Calculated properties

DFT-r2SCAN predicts that La2 Pd1 Rh2 (space group Immm, orthorhombic) has a DOS near E_F (about ±0.2 eV) of 0.412 states/eV per atom.
DFT-PBEsol gives Cd2 Cs2 Cu2 S3 Se1 (space group Cm, monoclinic) a highest Γ-point phonon frequency of the simulation cell of 397.5 cm⁻¹.
DFT-r2SCAN predicts that a tantalum substitutional on vanadium in Ga4 Mg1 V2 (space group I4/mmm, tetragonal) (substituted fraction x = 1/8) (remark: doubtful: the cells may be in different spin or electronic states, so their differences needn't come from the stated change) has a DOS near E_F (about ±0.4 eV) of 0.264 states/eV per atom.
SevenNet-0 (machine-learned potential) predicts that AuSnAs (space group P3m1) has a lowest zone-centre optic mode frequency (negative when imaginary) of 58.69 cm⁻¹.
HISS gives an isolated sheet of Cu1 O4 S1 (space group P21/m, monoclinic) (1L) (remark: not the ground state; doubtful) a m_e* of 3.55 m_0.
HSE06+BSE gives an isolated sheet of B1 Se1 (space group R3m, rhombohedral) (1L) a binding energy E_b of the lowest-energy direct exciton of 0.833 eV and a lowest dipole-allowed exciton energy of 3.251 eV.
DFT (LDA) gives a scandium substitutional on zirconium (6-fold site) in hexagonal ZrO (16.7% Sc doping) a DOS near E_F (about ±0.4 eV) of 0.288 states/eV per atom.
DFT-HSE06 predicts that a film with its surfaces parallel to the (100) planes of Fe5 Rh1 (thickness: approx. 13 Å) (remark: doubtful) has a workfunction of 3.70 eV.
HSEsol gives a (10-11) slab of Al1 Zn4 (space group R-3m, rhombohedral) (thickness t = 9.6 Å) a theoretical bandgap of 0.00 eV.
DFT-HSE06 predicts that ordered Ta0.875Nb0.125 (space group I4/mmm, tetragonal) has a DOS near E_F (about ±0.4 eV) of 1.105 states/eV per atom.
N12-SX gives an isolated sheet of Hf1 S9 Se1 Sn4 an electron affinity χ of 5.28 eV.
DFT-PBEsol gives a (100) slab of In2 Mg1 Sr2 (space group P4/mbm, tetragonal) (thickness t = 15.8 Å) a DOS near E_F (about ±0.2 eV) of 0.890 states/eV per atom.